First-principles data

PBEsol predicts that B1 zinc(II) oxide (uniaxial [111] strain of -1.5%, laterally clamped) has an energy relative to the unstrained cell of 2.076 meV/atom and a uniaxial stress, positive in tension of -4.603 GPa.
PET-MAD-S 1.6 (machine-learned potential) predicts that GeSiCSn (space group I212121) (-1% uniaxial strain along [010]) has an energy relative to the unstrained cell of 0.734 meV/atom and a uniaxial stress, positive in tension of -1.370 GPa.
MACE-MPA-0+D3(BJ) (machine-learned potential) gives In7GaTe3Se5 (space group P3m1, no. 156) (ε_biax = -1.5% in the (0001) plane) an energy relative to the unstrained cell of 3.046 meV/atom and a mean in-plane stress, positive in tension of -1.067 GPa.
PET-OMat-S (machine-learned potential) gives Fe5Co2Ni (space group Cmm2) (+2% uniaxial strain along [100], other dimensions held) an energy relative to the unstrained cell of 2.687 meV/atom and a uniaxial stress, positive in tension of 3.736 GPa.
OFR2 predicts that CaRh3Ge2 (space group P6/mmm, no. 191) (uniaxial [0001] strain of -3%, laterally clamped) has an energy relative to the unstrained cell of 18.07 meV/atom and a uniaxial stress, positive in tension of -10.72 GPa.
PET-MAD-S 1.6 (machine-learned potential) gives WMoRu5Ag (space group Amm2) (+1.6% biaxial strain in the (001) plane) an energy relative to the unstrained cell of 9.425 meV/atom and a mean in-plane stress, positive in tension of 6.600 GPa.
r2SCAN0 gives WZ indium(III) arsenide (shear strain of +6.75% between the [0001] and [1-100] directions) an energy relative to the unstrained cell of 11.15 meV/atom and a shear stress of 1.930 GPa.
GFN1-xTB (tight binding) predicts that InGaP2 (space group P3m1, no. 156) (ε_biax = +1.5% in the (0001) plane) has an energy relative to the unstrained cell of 4.483 meV/atom and a mean in-plane stress, positive in tension of 1.953 GPa.
HSEsol gives Cu2ZnSi2 (space group C2/m, no. 12) (ε_biax = +1% in the (001) plane) (remark: doubtful) an energy relative to the unstrained cell of 1.597 meV/atom.
PBEsol predicts that AgCu2S2O10 (space group C2/m) (-3% uniaxial strain along [010], other dimensions held) has an energy relative to the unstrained cell of 3.054 meV/atom and a uniaxial stress, positive in tension of -2.107 GPa.
AM05 gives InBr (indium(I) bromide) (space group Cmcm, no. 63) (ε_biax = -1.5% in the (010) plane) an energy relative to the unstrained cell of 1.720 meV/atom and a mean in-plane stress, positive in tension of -0.576 GPa.
PET-OMAD-S (machine-learned potential) gives PbZn7O8 (space group P3m1, no. 156) (ε_biax = +1.5% in the (0001) plane) an energy relative to the unstrained cell of 3.200 meV/atom and a mean in-plane stress, positive in tension of 2.686 GPa.
PBEsol gives Sc4CoAg3 (space group P4/mmm) (+3.6% uniaxial strain along [001]) an energy relative to the unstrained cell of 3.480 meV/atom and a uniaxial stress, positive in tension of 1.855 GPa.
PBEsol predicts that Cu2TiSe2Te (space group Imm2, no. 44) (ε_biax = +1.5% in the (001) plane) has an energy relative to the unstrained cell of 1.557 meV/atom and a mean in-plane stress, positive in tension of 0.815 GPa.
SevenNet-l3i5 (machine-learned potential) predicts that Au4In3Sb3 (space group P3m1) (+1% biaxial strain in the (0001) plane) has an energy relative to the unstrained cell of 0.757 meV/atom and a mean in-plane stress, positive in tension of 0.500 GPa.
PET-OMat-S (machine-learned potential) predicts that K2ScInO4 (space group P-6m2, no. 187) (ε_biax = +2% in the (0001) plane) has an energy relative to the unstrained cell of 8.191 meV/atom and a mean in-plane stress, positive in tension of 4.367 GPa.
PBEsol predicts that cubic K2SnCl6 (space group Fm-3m) (+2% biaxial strain in the (001) plane, other dimensions held) has an energy relative to the unstrained cell of 0.913 meV/atom and a mean in-plane stress, positive in tension of 0.588 GPa.
PBEsol predicts that Ba2CdN2 (space group I4/mmm, no. 139) (+1% [110] uniaxial strain) has an energy relative to the unstrained cell of 0.506 meV/atom and a uniaxial stress, positive in tension of 0.768 GPa.
PET-MAD-S 1.6 (machine-learned potential) predicts that monoclinic hafnium dioxide (shear strain of +1.5% between the [010] and [001] directions) has an energy relative to the unstrained cell of 0.771 meV/atom and a shear stress of 1.458 GPa.
PBEsol predicts that Y2Si2O7 (space group Fd-3m) (-0.5% uniaxial strain along [110]) has an energy relative to the unstrained cell of 0.295 meV/atom and a uniaxial stress, positive in tension of -1.769 GPa.
r²SCAN gives HfWO5 (space group Pm, no. 6) (ε_biax = +1% in the (001) plane) an energy relative to the unstrained cell of 3.044 meV/atom and a mean in-plane stress, positive in tension of 4.103 GPa.
HSE06 gives Nb4Co3Ni3Cu2 (space group Pm, no. 6) (+1.6% equibiaxial strain in (001), other strain components zero) an energy relative to the unstrained cell of 9.241 meV/atom and a mean in-plane stress, positive in tension of 7.018 GPa.
MACE-MPA-0 (machine-learned potential) gives TlSe-type InGaTe2 (+1% [100] uniaxial strain) an energy relative to the unstrained cell of 0.219 meV/atom and a uniaxial stress, positive in tension of 0.220 GPa.
r²SCAN predicts that AlGaNb2O8 (space group Cm, no. 8) (+0.5% [001] uniaxial strain) has an energy relative to the unstrained cell of 0.191 meV/atom and a uniaxial stress, positive in tension of 1.172 GPa.